compound & symmetry & theory & result \\
\hline
Ba$_{4}$Ce$_{2}$In$_{2}$O$_{11}$ & Pm & r2SCANh, of the electrons alone, at long wavelengths & refractive index anisotropy (Δn) 0.052; optical refractive index 2.057 \\
delafossite copper scandium oxide & R$\bar{3}$m & DFT-r2SCAN & theoretical density 4.59 g/cc; formation energy with respect to competing phases 12 meV per atom; atomization energy per atom 5.99 eV/atom \\